Compound & System & Method & Remark & ΣI_IR of their stretches (after the step, E ∥ surface normal) [km/mol] \\
\hline
OH/H-terminated Si(100)-(2×1) (one of each per dimer, all OH on the same side of the dimer row) & cell's unreacted O-H bonds (3, held in place) around the step O-H* + SiMe3(NMe2) → O-SiMe3* + HNMe2, 1.2 nm² cell & PBEsol Born charges & not checked against measurements; the product may have lower forms; rough, from few k-points & 48 \\
α-cristobalite SiO$_{2}$(101) surface with 4.9 single silanol groups per nm² & cell's unreacted O-H bonds (4, held in place) around the step O-HfCl3* + H2O → O-HfCl2(OH)* + HCl (earlier: HfCl4 binds at O-H and loses Cl as HCl), 1.6 nm² cell & PBEsol Born charges & not checked against measurements; the product may have lower forms; rough, from few k-points & 202 \\